HfBiTe (space group R-3m, no. 166), sheet, 3 layers by r²SCAN+D3(BJ) -> density of states within about 0.2 eV of the Fermi level 0.407 states/eV per atom
MnNiN<sub>2</sub> (110) (space group I-42d, no. 122), 6.0 Å film by r²SCAN -> density of states within about 0.2 eV of the Fermi level 0.542 states/eV per atom
Hf2Ti4In2C (space group I4/mmm) by GGA-PBEsol -> density of states within about 0.2 eV of the Fermi level 1.097 states/eV per atom
SrCu<sub>3</sub>Si<sub>2</sub> (10-10) (space group P6<sub>3</sub>/mmc, no. 194), 7.0 Å film by GGA-PBEsol -> density of states within about 0.2 eV of the Fermi level 0.471 states/eV per atom
WCo<sub>3</sub>Al<sub>2</sub> (110) (space group P4/mmm, no. 123), 3.9 Å film by r²SCAN -> density of states within about 0.2 eV of the Fermi level 0.403 states/eV per atom, spin polarisation near the Fermi level 3.04 %, largest spin moment on one atom 1.704 μB
Cu8Sb (space group I4/mmm) by MS1 -> density of states within about 0.2 eV of the Fermi level 0.338 states/eV per atom
orthorhombic Ti<sub>3</sub>Sn by HSEsol -> density of states within about 0.2 eV of the Fermi level 0.648 states/eV per atom
NbMoS<sub>4</sub> (space group Cm, no. 8), sheet, 2 layers by r²SCAN+D3(BJ) -> density of states within about 0.2 eV of the Fermi level 0.458 states/eV per atom
tellurium (311) (space group Pm-3m, no. 221), 10.5 Å film by r²SCAN+D3(BJ)+SOC -> density of states within about 0.2 eV of the Fermi level 0.471 states/eV per atom
La2PtGa (space group P21/m), (010) surface, 6.5 Å film by GGA-PBEsol -> density of states within about 0.2 eV of the Fermi level 1.159 states/eV per atom
Ba2Zn (space group I4/mmm), (110) surface, 11.5 Å film by r²SCAN -> density of states within about 0.2 eV of the Fermi level 0.993 states/eV per atom
Y<sub>3</sub>Au<sub>2</sub>Ge<sub>4</sub> (010) (space group C2/m, no. 12), 8.7 Å film by DFT-LDA -> density of states within about 0.2 eV of the Fermi level 0.403 states/eV per atom
ZrIrP (10-10) (space group P-62m, no. 189), 22.1 Å film by r²SCAN+SOC -> density of states within about 0.2 eV of the Fermi level 0.492 states/eV per atom
ruthenium dioxide (110) (space group P4<sub>2</sub>/mnm, no. 136), 12.6 Å film by r²SCAN -> density of states within about 0.2 eV of the Fermi level 0.617 states/eV per atom
Zn3In, (001) film, about 8 Å thick, with Cd for the outermost In by HSE (remark: doubtful) -> density of states within about 0.2 eV of the Fermi level 0.320 states/eV per atom
Fe<sub>4</sub>ZnGa (010) (space group C2/m, no. 12), 4.0 Å film by optB88-vdW -> density of states within about 0.2 eV of the Fermi level 0.955 states/eV per atom, spin polarisation near the Fermi level -39.81 %, largest spin moment on one atom 2.619 μB